Calculated properties

HfSH$_{2}$ in R3m, #160 by PET-OMAD-S (machine-learned potential) -> volume 10.6 Å³ per atom